crystal	space group	theory	result	expt.
Li3CrF6	Fm-3m	r2SCAN+U	calculated density 2.82 g cm⁻³	-
KBeB3C2	P212121	r2SCAN+rVV10	calculated density 2.44 g cm⁻³; formation energy ΔEcp relative to the most competing phases 231 meV per atom; E_coh per atom 5.56 eV per atom	-
Cs2TeSe2	Pmmn, no. 59	r2SCAN+rVV10	calculated density 4.81 g cm⁻³; E_coh per atom 2.93 eV per atom	-
Pb(OH)Cl	P6_3mc, no. 186	DFT-r2SCAN	calculated density 5.73 g cm⁻³; formation energy ΔEcp relative to the most competing phases 38 meV per atom; E_coh per atom 3.57 eV per atom	Pb(OH)Cl (laurionite, Pnma): density 6.24 g/cm³ (specific gravity)